PBE+U gives Ni$_2$NbAsO$_7$ (Cm) a largest local spin magnetic moment μ$_{spin}$ of 1.800 μ_B.
PBEsol gives HfSn2 (P6222) (+1.2% biaxial strain in the (0001) plane) a V/N of 22.2 Å3/atom.
PBE+D3(BJ) predicts that W$_2$Se$_3$Te (Pmn2$_1$) has a formation enthalpy of -0.42 eV per atom.
r2SCAN predicts that Sr$_2$Ca$_2$As$_2$O (Cmm2) (biaxial ε$_∥$ = -1%, (100) plane) has a m$_e$* of 0.30 m₀.
PBEsol gives SrBiO$_2$I (Cmcm) a distance from iodine to the furthest atom in its first coordination sphere of 4.542 Å.
LDA gives W$_4$S$_3$Te$_5$ (P3m1) a V/N of 21.2 Å3/atom.
PBEsol gives MgZnO$_2$ (P3m1) (biaxial ε$_∥$ = +2%, (0001) plane) (remark: without LO-TO splitting) a maximum zone-center phonon frequency (no LO-TO splitting) of 518 1/cm.
PBE gives MgGeN$_2$ (R$\bar{3}$m) a V/N of 9.7 Å3/atom.